First-principles data

Zr3AlN in Cmcm, no. 63, (110)-oriented surface, 6.4 Å film; HSE (remark: doubtful: it includes the strain energy of another functional's geometry); surface energy 2.20 J/m^2
SrPdSb in P-6m2, no. 187, (11-20)-oriented surface, 4.5 Å film; HISS+SOC (remark: doubtful: it includes the strain energy of another functional's geometry); surface energy 0.84 J/m^2
Bi2O2Se in C2/c, no. 15, (100)-oriented surface, 4.1 Å film; GGA-PBEsol; surface energy 0.25 J/m^2
Rh3Pt in P6_3/mmc, no. 194, (0001)-oriented surface, 8.8 Å film; r2SCAN+SOC; surface energy 1.99 J/m^2
PtCu6 in R-3m, no. 166, (10-11)-oriented surface, 6.9 Å film; r²SCAN; surface energy 1.72 J/m^2
Ge2C in I-4m2, no. 119, (100)-oriented surface, 7.0 Å film; MACE-MPA-0 (machine-learned potential); surface energy 0.99 J/m^2
ZrTiB4 in P6/mmm, (11-20) surface, 7.7 Å film; SevenNet-l3i5 (machine-learned potential); surface energy 2.71 J/m^2
Cd5SSe4 in Immm, no. 71, (100)-oriented surface, 7.9 Å film; DFT-LDA (remark: doubtful: it includes the strain energy of another functional's geometry); surface energy 0.65 J/m^2
Cs4Cl3Br in I4/mmm, no. 139, (100)-oriented surface, 3.5 Å film; PBEsol+D3 (remark: doubtful: it includes the strain energy of another functional's geometry); surface energy 0.21 J/m^2
hexagonal La2O3 in P-3m1, no. 164, (10-11)-oriented surface, 11.8 Å film; r²SCAN; surface energy 1.32 J/m^2
Ca2Pt2In in C2/c, no. 15, (010)-oriented surface, 8.5 Å film; MACE-MPA-0 (machine-learned potential); surface energy 0.78 J/m^2
Ti3VC2Sb2 in P3m1, no. 156, (11-20)-oriented surface, 4.8 Å film; r2SCAN+SOC (remark: doubtful: it includes the strain energy of another functional's geometry); surface energy 1.76 J/m^2
InAlPSb in P3m1, no. 156, (11-20)-oriented surface, 6.3 Å film; GGA-PBEsol; surface energy 0.51 J/m^2
HfZrC in P3m1, no. 156, (11-20)-oriented surface, 4.9 Å film; HISS (remark: doubtful: it includes the strain energy of another functional's geometry); surface energy 2.64 J/m^2
epsilon1-Cu3Ge, (100)-oriented surface, 6.2 Å film; GGA-PBEsol; surface energy 1.19 J/m^2
La5PtZn4 in P4/mmm, (110) surface, 10.4 Å film; r²SCAN (remark: doubtful: the cells may differ in a second way, such as a distortion that only some of them made, so their differences needn't come from the stated change); surface energy 0.81 J/m^2